At the DFT-r2SCAN level, Al2Ir2Fe2TiZr (P-4m2) shows a gap slope with pressure of 4.3 meV/GPa, a computed gap slope with log volume of -0.93 eV, a computed least direct gap slope with log volume of -0.97 eV and a hydrostatic bulk modulus of 217 GPa. According to DFT-r2SCAN, SrSi6N8 (Imm2) has a gap slope with pressure of -3.7 meV/GPa, a computed gap slope with log volume of 0.60 eV, a computed least direct gap slope with log volume of 1.00 eV and a hydrostatic bulk modulus of 161 GPa. According to r2SCAN+U, the potassium sodium manganese oxide KNaMnO2 (Cccm) has a gap slope with pressure of 62.0 meV/GPa, a computed gap slope with log volume of -3.39 eV, a computed least direct gap slope with log volume of -3.62 eV, a log moment slope with log volume of 0.11 and a hydrostatic bulk modulus of 54.7 GPa. According to DFT-r2SCAN, CaYAuS3 (Cmcm) has a gap slope with pressure of 10.1 meV/GPa, a computed gap slope with log volume of -0.60 eV, a computed least direct gap slope with log volume of -0.60 eV and a hydrostatic bulk modulus of 59.7 GPa. At the DFT-r2SCAN level, MgSr4Si2N6 (Fddd) shows a gap slope with pressure of 58.5 meV/GPa, a computed gap slope with log volume of -5.46 eV, a computed least direct gap slope with log volume of -5.36 eV and a hydrostatic bulk modulus of 93.3 GPa. At the r2SCAN+rVV10 level, SnGa4Sb2Se (I-42m) shows a gap slope with pressure of 112 meV/GPa, a computed gap slope with log volume of -5.96 eV, a computed least direct gap slope with log volume of -5.96 eV and a hydrostatic bulk modulus of 53.4 GPa. According to DFT-r2SCAN, LaCaBaSbO6 (P-1) has a gap slope with pressure of 40.9 meV/GPa, a computed gap slope with log volume of -5.19 eV, a computed least direct gap slope with log volume of -6.09 eV and a hydrostatic bulk modulus of 127 GPa. At the r2SCAN+U level, the barium yttrium iron oxide BaYFe4O7 (C2) shows a gap slope with pressure of 13.2 meV/GPa, a computed gap slope with log volume of -1.57 eV, a computed least direct gap slope with log volume of -1.62 eV, a log moment slope with log volume of 0.10 and a hydrostatic bulk modulus of 119 GPa.